Formula & Symmetry & System & Functional & Remark & Surface energy [J/m2] \\
\hline
MgCuP & F$\bar{4}$3m, #216 & (110) slab, film thickness 6.1 Å & DFT (LDA) & doubtful: it includes the strain energy of another functional's geometry & 0.95 \\